Computed values

Formula; Space group; Method; Theoretical density [g/cm3]; Energy relative to the most stable decomposition products [meV per atom]; Cohesive energy of the solid [eV/atom]; Density of states at the Fermi energy [per eV per atom]
TaRuAs; Pnma; DFT-r2SCAN; 13.04; 85; 6.12; 0.22